First-principles data

Ca1 Mg5 Se6 (C2/m, monoclinic), neutral v_Mg (site 3 of 3), simulation box of 36 atoms by BEEF-vdW (remark: doubtful: the moment doesn't fit the electron count, so bands are partly filled on this k-mesh) => net spin magnetization integrated over the cell 0.721 Bohr magnetons, maximum spin magnetic moment on a single atom 0.068 Bohr magnetons
B24AuSi7 (Cm), close pair by PBEsol (remark: doubtful: the moment doesn't fit the electron count, so bands are partly filled on this k-mesh) => net spin magnetization integrated over the cell 0.758 Bohr magnetons, maximum spin magnetic moment on a single atom 0.051 Bohr magnetons